DFT results

rev-vdW-DF2 run on the reaction Ru(acac)* + O* → Ru* + CH3C(O)2CHC(CH3)O* on Ru(0001), acac: acetylacetonate (remark: this method missed its lab check; the saddle is only one stage's, and another may be higher; DFT didn't follow the whole path) finished: activation barrier from the separately adsorbed reactants = 1.67 eV
optB88-vdW//rev-vdW-DF2 run on reaction Ru(Me-amd)* + H* → Ru* + HMe-amd* on Al-terminated RuAl(100), HMe-amd: N,N'-dimethylacetamidine, Me-amd: N,N'-dimethylacetamidinate (remark: the same calculation in rev-vdW-DF2 missed its lab check; the saddle is only one stage's, and another may be higher; a lower path, on which other bonds change too, may exist; DFT didn't follow the whole path) finished: activation barrier from the separately adsorbed reactants = 1.37 eV
r²SCAN+rVV10//rev-vdW-DF2 run on the reaction Ti(N(CH3)2)2Cl2* + H* → Ti(N(CH3)2)Cl2* + HN(CH3)2* on Al-terminated γ-TiAl(110) (remark: the same calculation in rev-vdW-DF2 missed its lab check; the slab's lower magnetic state isn't used) finished: activation barrier from the separately adsorbed reactants = 1.72 eV
rev-vdW-DF2 run on conversion of surface-bound Al(CH₃)₃ and MoO₂F₂ into surface-bound Al(CH₃)₃F and MoO₂F on Mo(110) (remark: this method missed its lab check; only an estimate, as no saddle converged; further bonds break past the saddle) finished: activation barrier from the separately adsorbed reactants = 0.47 eV
r²SCAN+rVV10//rev-vdW-DF2 run on the reaction NH2* + O* → NH* + OH* on Rh(211) (remark: the same calculation in rev-vdW-DF2 missed its lab check; the slab's lower magnetic state isn't used) finished: activation barrier from the separately adsorbed reactants = 1.07 eV
r²SCAN+rVV10//rev-vdW-DF2 run on adsorbed SiCl + adsorbed H → adsorbed HCl + adsorbed Si over Ir(111) (remark: the same calculation in rev-vdW-DF2 missed its lab check) finished: activation barrier from the separately adsorbed reactants = 2.12 eV
rev-vdW-DF2 run on reaction TiCp2* + H* → Ti(Cp)* + CpH* on N/Ti-terminated TiN(100) (remark: this method missed its lab check; the saddle is only one stage's, and another may be higher; DFT didn't follow the whole path) finished: activation barrier from the separately adsorbed reactants = 0.97 eV
RPBE//rev-vdW-DF2 run on Si₂H₆* + Cl* → SiH₃SiH₂* + HCl* on Si-terminated TaSi₂(10-12) (remark: an adsorbate has partly split; a lower path, on which other bonds change too, may exist) finished: activation barrier from the separately adsorbed reactants = 1.95 eV
rev-vdW-DF2 run on reaction HCl* + O* → OH* + Cl* on Si-terminated C54-TiSi2(111) (remark: this method missed its lab check; a lower minimum lies just before the saddle; the top lies below the separated reactants or products) finished: activation barrier from the separately adsorbed reactants = -0.05 eV
optB88-vdW//rev-vdW-DF2 run on reaction MoCl4* + Si* → MoCl3* + SiCl* on Si-terminated hexagonal MoSi2(10-11) (remark: the same calculation in rev-vdW-DF2 missed its lab check; the surface itself rearranges) finished: activation barrier from the separately adsorbed reactants = 0.33 eV
r²SCAN+rVV10//rev-vdW-DF2 run on surface reaction Si₂H₆(ads) + Cl(ads) → SiH₃SiH₂(ads) + HCl(ads) on Si-terminated PtSi(011) (lattice parameters b < a < c) (remark: the same calculation in rev-vdW-DF2 missed its lab check; only an estimate, as no saddle converged) finished: activation barrier from the separately adsorbed reactants = 0.70 eV
r²SCAN+rVV10//rev-vdW-DF2 run on conversion of surface-bound Al(CH₃)₂ and WCl₅ into surface-bound Al(CH₃)₂Cl and WCl₄ on W(110) (remark: the same calculation in rev-vdW-DF2 missed its lab check; close to its periodic image, so may depend on the cell's size; only an estimate, as no saddle converged; further bonds break past the saddle) finished: activation barrier from the separately adsorbed reactants = 0.14 eV